Task: estimate the r²SCAN, from the Fermi surface result for MnRbSe₂ (I4̄m2).
Answer: average plasma frequency 2.28 eV